Q: What does PBEsol (partly with r2SCAN force constants) + T-matrix and Boltzmann transport give for interstitial Ta in wurtzite AlN (space group P63mc) (charge +5, no free-carrier scattering, 1e20 defects/cm³, 300 K, relaxation-time approximation) (remark: the same calculation in r2SCAN missed its lab check on dopants that give free carriers; the defect's scattering is probably a little low)?
A: The upper cutoff frequency for 50% of the cumulative phonon thermal conductivity is 4.2 THz and the MFP below which phonons contribute 50% of the lattice thermal conductivity is 72 nm.